DFT results

Compound & Method & Remark & Result \\
\hline
Nb(100)/NaHF₂(011̄2) stack & r2SCAN+rVV10 & this method failed a lab check: work of separation & W_sep 0.678 J m⁻² \\
MgSiAs₂(001)/SrO(100) stack & r2SCAN+rVV10 & - & W_sep 0.411 J m⁻²; minimum distance across the interface d_min 1.98 Å; interface dipole 1.77 eV \\
LuRh₂(110)/TaB₂(101̄1) stack & r2SCAN+rVV10 & - & W_sep 3.69 J m⁻²; minimum distance across the interface d_min 2.07 Å; contact potential difference V_CPD -0.155 eV \\
CaAgP(101̄0)/SrZnO₂(101) stack & r2SCAN+rVV10 & - & W_sep 1.28 J m⁻²; minimum distance across the interface d_min 2.23 Å; interface dipole -0.0177 eV \\
KMgH₃(110)/GaAs(110) stack & r2SCAN+rVV10 & - & W_sep 1.08 J m⁻²; minimum distance across the interface d_min 1.69 Å; interface dipole -1.36 eV \\
W₂B(211)/Ni₃Se₂(101̄1) stack & r2SCAN+rVV10 & - & W_sep 2.99 J m⁻²; minimum distance across the interface d_min 1.92 Å; contact potential difference V_CPD 0.201 eV \\
ZnWO₄(110)/BaZnF₄(010) stack, lattice match 2 & r2SCAN+rVV10 & - & W_sep 0.489 J m⁻²; minimum distance across the interface d_min 2.11 Å; interface dipole 0.757 eV \\
Si(111)/GaPO₄(0001) stack & r2SCAN+rVV10 & - & W_sep 1.94 J m⁻²; minimum distance across the interface d_min 1.70 Å; interface dipole 0.950 eV \\
WN(101̄0)/W₂C(101) stack & r2SCAN+rVV10 & - & W_sep 3.47 J m⁻²; minimum distance across the interface d_min 2.00 Å; contact potential difference V_CPD 0.774 eV \\
LuPd(100)/fcc Co(100) stack, lattice match 3 & r2SCAN+rVV10 & - & W_sep 3.39 J m⁻²; minimum distance across the interface d_min 2.61 Å; contact potential difference V_CPD 0.0428 eV \\
Fe(110) on TaC(001) (rock salt structure) & r2SCAN+rVV10 & - & W_sep 3.40 J m⁻²; interfacial work of adhesion (bounded above by 2γ of the metal) 3.40 J m⁻²; angle of contact 78.7 degrees; interfacial separation 2.04 Å \\
Fm-3m LaBi(100) on P42/m PdS(100) & r2SCAN+rVV10 & this method failed a lab check: work of separation & W_sep 2.00 J m⁻² \\
I41/amd Sn(100) on C2/c Ta2O5(111), fit 3 & r2SCAN+rVV10 & this method failed a lab check: work of separation & W_sep 0.596 J m⁻² \\
Ga(111)/cubic CdSe(110) stack & r2SCAN+rVV10 & this method failed a lab check: work of separation & W_sep 0.909 J m⁻² \\
TiW(100) [bcc (100)]/Te(101̄0) stack & r2SCAN+rVV10 & this method failed a lab check: work of separation & W_sep 3.21 J m⁻² \\
I4/mmm Th2N2Te(101) on P-1 In4Sn3O12(001) & r2SCAN+rVV10 & - & W_sep 1.62 J m⁻²; minimum distance across the interface d_min 2.00 Å; interface dipole -2.13 eV \\
Cr₂O₃(0001)/rhombohedral Ga₂O₃(0001) stack & r2SCAN+rVV10 & - & W_sep 3.44 J m⁻²; minimum distance across the interface d_min 2.03 Å; interface dipole -0.200 eV \\
InGaO₃(0001)/SnO₂(101) stack, lattice match 2 & r2SCAN+rVV10 & - & W_sep 1.94 J m⁻²; minimum distance across the interface d_min 1.77 Å; interface dipole -0.146 eV \\
Sr(111) deposited on C-ended WC(0001) (tungsten carbide structure) & r2SCAN+rVV10 & - & W_sep 3.34 J m⁻²; interfacial work of adhesion (bounded above by 2γ of the metal) 0.859 J m⁻²; angle of contact 0 degrees; interfacial separation 1.78 Å \\
Pm-3m Ca3SnO(100) on I4/mmm Sr4As2O(001) & r2SCAN+rVV10 & - & W_sep 0.796 J m⁻²; minimum distance across the interface d_min 2.35 Å; interface dipole 0.246 eV \\
Hf₃Al₃C₅(0001)/Ca(111) stack & r2SCAN+rVV10 & - & W_sep 1.96 J m⁻²; minimum distance across the interface d_min 2.46 Å; contact potential difference V_CPD 1.45 eV \\
Na(100)/Zr₂Ni(101) stack & r2SCAN+rVV10 & - & W_sep 1.08 J m⁻²; minimum distance across the interface d_min 2.72 Å; contact potential difference V_CPD -0.918 eV \\
PaIr₃(111)/PtCoO₂(0001) stack & r2SCAN+rVV10 & - & W_sep 5.82 J m⁻²; minimum distance across the interface d_min 2.79 Å; contact potential difference V_CPD -0.857 eV \\
MoO₃(100)/CdO(100) stack & r2SCAN+rVV10 & - & W_sep 0.562 J m⁻²; minimum distance across the interface d_min 2.51 Å; interface dipole 2.29 eV \\
WN(101̄0)/TaN(101̄0) [P6̄m2] stack & r2SCAN+rVV10 & - & W_sep 3.50 J m⁻²; minimum distance across the interface d_min 2.14 Å; contact potential difference V_CPD -0.372 eV \\
WSe₂(0001)/cubic GaN(111)A stack & r2SCAN+rVV10 & - & W_sep 0.583 J m⁻²; minimum distance across the interface d_min 2.81 Å; interface dipole 0.117 eV \\
Pt(111)/fcc Co(111) stack, lattice match 3 & r2SCAN+rVV10 & - & W_sep 4.67 J m⁻²; minimum distance across the interface d_min 2.41 Å; contact potential difference V_CPD 0.639 eV \\
Ta(100)/rhombohedral CuAlO₂(011̄2) stack & r2SCAN+rVV10 & this method failed a lab check: work of separation & W_sep 2.11 J m⁻² \\
Sc₂S₃(001)/La₂Zr₂O₇(110) stack & r2SCAN+rVV10 & - & W_sep 0.856 J m⁻²; minimum distance across the interface d_min 2.01 Å; interface dipole 1.31 eV \\
C2/m Gd3BiO3(100) on P4/nmm NdOCl(001) & r2SCAN+rVV10 & - & W_sep 0.615 J m⁻²; minimum distance across the interface d_min 2.86 Å; interface dipole -0.0646 eV \\
NiF₂(110)/HgCdTe₂(100) [zincblende (110)] stack & r2SCAN+rVV10 & - & W_sep 0.776 J m⁻²; minimum distance across the interface d_min 2.32 Å; interface dipole 1.16 eV \\
RbTmO₂(0001)/PtP₂(100) stack & r2SCAN+rVV10 & - & W_sep 0.537 J m⁻²; minimum distance across the interface d_min 3.57 Å; interface dipole -3.98 eV \\